Calculated properties

PET-MAD-S 1.6 (machine-learned potential) run on rutile GeO2 in #136, strained +4.5% in shear between [100] and [001] finished: lowest optical-branch frequency at the BZ center (negative for an imaginary mode) = 164.3 cm⁻¹
DFT-PBEsol run on InSc2BN4 in #123 finished: lowest optical-branch frequency at the BZ center (negative for an imaginary mode) = -565.4 cm⁻¹
CHGNet 0.3.0 (machine-learned potential) run on WTe2, nanosheet, uniaxial strain of +1.6% in the sheet plane, transverse to the shortest primitive vector, no Poisson relaxation finished: lowest optical-branch frequency at the BZ center (negative for an imaginary mode) = 81.33 cm⁻¹
PET-OMat-S (machine-learned potential) run on AuCu3-type In3Sc in #221, uniaxial strain ε = -2.4% along [111] finished: lowest optical-branch frequency at the BZ center (negative for an imaginary mode) = 84.41 cm⁻¹
SevenNet-l3i5 (machine-learned potential) run on Ba2InSbO6 in P4/mmm finished: lowest optical-branch frequency at the BZ center (negative for an imaginary mode) = 79.97 cm⁻¹
CHGNet 0.3.0 (machine-learned potential) run on ordered MoSe0.5S1.5, nanosheet, +0.8% equibiaxial in-plane strain finished: lowest optical-branch frequency at the BZ center (negative for an imaginary mode) = 117.5 cm⁻¹
SevenNet-0 (machine-learned potential) run on Sb2Ti2O7 in #227 finished: lowest optical-branch frequency at the BZ center (negative for an imaginary mode) = -228.1 cm⁻¹
DFT-PBE run on AgLiO in #111 finished: lowest optical-branch frequency at the BZ center (negative for an imaginary mode) = 45.87 cm⁻¹